{"compound": "IrPtRh6", "space_group": "No. 123", "method": "DFT-PBEsol", "average volume per atom [Å^3/atom]": 13.7}
{"compound": "ordered Hf0.5Ti0.5TaO4", "space_group": "No. 10", "method": "WC", "net magnetization [Bohr magnetons per atom]": 0.11}